Simulation summary

bare silicon (100) with p(2×2) dimer buckling, one impact of a neutral 35 eV Ar atom, normal incidence, aimed 0.1 Å from the topmost Si atom, impact parameters 0.10 Å to top-layer Si and 1.82 Å to Si lying 1.4 Å below the top, slab temperature 0 K by RPBE on r²SCAN geometries (remark: not checked against measurements; one trajectory, not a mean) => reaction energy for initial slab + free projectile → relaxed slab + outgoing species at rest 4.39 eV
monoclinic HfO2(-111) after fluorination to a coverage of 18.3 F/nm², one impact of a neutral 25 eV Ar atom, incident along the normal, aimed at a point 0.1 Å from the highest atom, which is F, on a line that passes 0.08 Å from F 1.8 Å above the top and 0.69 Å from Hf at the top, slab at 0 K by PBEsol on r²SCAN geometries (remark: not checked against measurements; one trajectory, not a mean) => reaction energy for initial slab + free projectile → relaxed slab + outgoing species at rest 0.92 eV
clean (100)-oriented tungsten surface, one impact of a neutral 15 eV He atom, incident along the normal, on a line that passes 1.45 Å from W at the top and 1.35 Å from W 1.5 Å below the top, slab at 0 K by r²SCAN+rVV10 on r²SCAN geometries (remark: not checked against measurements; one trajectory, not a mean) => lasting energy change (of the relaxed slab holding the He and whatever left it, at rest, over the untouched slab and the free projectile) 6.12 eV